r2SCAN run on (001)-oriented BaUTiO6 surface in P2_1/c, top layer O, then O and U, from the bulk band edges finished: ionisation energy = 6.05 eV
r2SCAN with HSE06 band edges run on BaSbO(BO3) in Pnma, Si substituting for B (SiB), growth conditions giving the lowest defect formation energy finished: formation energy for EF in the middle of the band gap = 1.84 eV
r2SCAN run on Cs2AcPuO6 in Fm-3m, neutral Cs vacancy (VCs), Cs-rich chemical potentials finished: defect formation enthalpy ΔHf = 4.64 eV
r2SCAN+U on a learned potential's paths run on YCrTeO6 in P-31c, vacancy-mediated Y self-diffusion, ion charge: 3, path: the easiest finished: Em = 3.65 eV
r2SCAN run on (101)-oriented PbFCl-type NdSeF surface, top layer Se, then F finished: outward shift δz of outer Se atoms with respect to mid-slab = 0.03 angstrom
r2SCAN run on SrRhIr in Fd-3m, chemically disordered alloy finished: average magnitude of the local Rh spin moment (atomic spheres) = 0.32 μ_B, average magnitude of the local Ir spin moment (atomic spheres) = 0.26 μ_B
HSE06 run on BaZn2P2 in I4/mmm, (101) surface, ending in half a plane of Ba over Zn, from the bulk band edges finished: electron affinity = 2.12 eV
DD-RSH-CAM run on Sr2YAlTe5 in Cmc21, Y on Sr's site, site 4a at 0 0.12 0.36 (remark: further charges may be stable) finished: ε(+/0) − Ev = 1.97 eV, Ec − ε(+/0) = 0.03 eV
HSE06 run on Hf3ZrO8 in P-1, Nb substituting for Zr (NbZr) finished: ε(+/0) − Ev = 3.53 eV, Ec − ε(+/0) = 1.98 eV, ε(0/-) − Ev = 4.29 eV, Ec − ε(0/-) = 1.22 eV
HSE06 run on Ag3BiCd2O6 in C2/m, Ag on Cd's site finished: ε(+/0) − Ev = 0.17 eV, Ec − ε(+/0) = 0.59 eV
r2SCAN run on (310)-oriented Sr2Ag(AsO4)2 surface in C2/m, top layer 2 O, then O finished: Ag magnetic moment (topmost sites, within atomic spheres) = 0.31 μ_B
HSE06 run on K2Cd(SeO3)2 in R-3m, Cl on O's site finished: ε(+/0) − Ev = 2.49 eV, Ec − ε(+/0) = 2.98 eV, ε(0/-) − Ev = 3.50 eV, Ec − ε(0/-) = 1.97 eV
HSE06 run on zinc carbodiimide (ZnCN2) in I-42d, H interstitial (H_i) finished: ε(+/-) − Ev = 2.74 eV, Ec − ε(+/-) = 2.18 eV
r2SCAN+rVV10 with HSE06 band edges run on MgHgZn2Se4 in I-42m, Hg vacancy (remark: further charges may be stable) finished: luminescence band width at 300 K for capture of an electron by the defect with charge -1 = 0.38 eV
HSE06 run on Ca2Bi2Se5 in P-3m1, Sn substituting for Bi (SnBi) finished: ε(+/0) − Ev = 0.58 eV, Ec − ε(+/0) = 0.86 eV, ε(0/-) − Ev = 0.62 eV, Ec − ε(0/-) = 0.82 eV
HSE06 run on MgGexSi1−xAs2 (x = 0.125) in I-42d, chemically disordered alloy finished: calculated band-gap energy = 1.82 eV
r2SCAN+rVV10 with HSE06 band edges run on benchrotrene (C9H6CrO3) in P2_1/m, O vacancy (VO), Wyckoff 4f, x = 0.43, y = 0.06, z = 0.28 finished: ZPL (h⁺ capture at q = -1) = 3.72 eV, Franck-Condon shift dFC for capture of a hole by a center of charge -1 = 0.94 eV, avg. phonon energy (h⁺ capture at q = -1) = 64 meV, classical energy barrier for hole capture by multiphonon emission at charge -1 = 2.04 eV, PL peak position for radiative hole capture by the -1 charge state = 2.78 eV, emission linewidth at 300 K for hole capture by the -1 charge state = 0.63 eV
r2SCAN run on Ba2CaC6O6N6 in R-3, self-trapped electron finished: E_trap = 0.81 eV, trap level below the conduction band edge = 2.62 eV, energy cost of the lattice distortion = 1.81 eV
r2SCAN run on Li3NdBi2 in P-3m1, (10-10) surface, ending in Li (out of LiBi) over Bi (out of LiBi) and LiNd finished: surface formation energy = 0.71 J/m²
r2SCAN with HSE06 band edges run on ternary skutterudite Ge3Ir2S3, Br substituting for S (BrS), 18f site at (0.03, 0.19, 0.83), most favorable growth conditions for the defect finished: formation energy E_f of the defect with charge +1 for a Fermi level at the top of the valence band = 1.17 eV, formation energy E_f of the defect with charge 0 for a Fermi level at the top of the valence band = 2.45 eV, formation energy E_f of the defect with charge -1 for a Fermi level at the top of the valence band = 3.37 eV
r2SCAN+rVV10 run on K2ReOCl5 in Pnma, (100) surface, ending in half a plane of Cl over Cl finished: occupied surface-state energy relative to the VBM = 0.13 eV, direction-averaged surface stress (tensile positive) = 0.0 N/m
r2SCAN run on (100)-oriented Cu2PSe4 surface in I-42m, top layer 2 Se, then Cu2P finished: direction-averaged surface stress (tensile positive) = 0.0 N/m
r2SCAN+rVV10 run on (100)-oriented MnSn4Te5 surface in I4, top layer SnTe, then MnTe, from the bulk band edges finished: electron affinity = 4.03 eV
DD-RSH-CAM run on Al4SiO8 in C2/m, Si self-interstitial (Si_i) finished: ε(-/2-) − Ev = 8.55 eV, Ec − ε(-/2-) = 0.34 eV